Q: What does r2SCAN+rVV10 give for Dy-substituted Pbca Hf0.5Zr0.5O2 (antipolar orthorhombic), Dy/(all cations) = 6.25%, compensating O vacancy site fraction = 1.56% (fully relaxed, single Hf15Zr15Dy2O63 SQS)?
A: The effective coordination number of Dy is 6.4, the mean bond length of Dy is 2.267 Å, the effective coordination number of Hf is 6.8, the mean bond length of Hf is 2.133 Å, the effective coordination number of Zr is 6.7 and the mean bond length of Zr is 2.146 Å.